First-principles data

formula & space group & system & theory & remark & result \\
\hline
Zn$_2$BaO$_3$ & Immm & $\mathrm{Cl_{O}}$, site 2c at 0.5 0.5 0 & r2SCAN with HSE06 band edges & - & E$_c$ − ε(+/0) 0.01 eV \\
(101)-oriented SnMnCa surface & P4/nmm & top layer Sn, then Mn, from the bulk band edges & HSE & - & E$_{vac}$ − E$_{CBM}$ 4.13 eV \\
Sr2YSbO6 & P21/c & O vacancy, site 4e at 0.19 0.02 0.27 & r2SCAN with HSE06 band edges & further charges may be stable & ε(2+/+) − E$_v$ 2.73 eV; E$_c$ − ε(2+/+) 3.04 eV; ε(+/0) − E$_v$ 2.84 eV; E$_c$ − ε(+/0) 2.94 eV \\
8H-ZnS & - & $\mathrm{V_{Zn}}$, site 2b at 1/3 2/3 0.12, in the growth that favours it most & r2SCAN with HSE06 band edges & further charges may be stable & defect formation energy of the +2 charge state for E$_F$ at the valence band edge 1.59 eV; defect formation energy of the +1 charge state for E$_F$ at the valence band edge 2.48 eV; defect formation energy of the 0 charge state for E$_F$ at the valence band edge 2.71 eV; defect formation energy of the -1 charge state for E$_F$ at the valence band edge 3.17 eV; defect formation energy of the -2 charge state for E$_F$ at the valence band edge 4.49 eV \\